Task: estimate the r2SCAN ΔSCF result for an In atom (with a share of the trapped electrons; neighbours O at 2.22, 2.24 and 2.36 Å; nearest metal Ga at 3.05 Å; 2.69 Å from the defect) at interstitial H (charge -1; as a hydroxyl; nearest metals Zn at 2.5 Å, In at 2.5 Å, In at 2.7 Å, Zn at 2.7 Å and Zn at 2.8 Å) in amorphous phase of InGaZnO4 (270 K/ps quench) (remark: not checked against measurements; a learned potential made the glass; the structure isn't a minimum in HSE06; it may ionize in a larger cell; metals trap two of the electrons, and in HSE06 such forms are almost never as stable as charge +1; includes a lasting rearrangement of the glass; without the cell's charged background, about 0.2 eV higher per unit of positive charge).
Answer: In 3d XPS binding energy shift vs. the mean over In atoms in the defect-free film -0.73 eV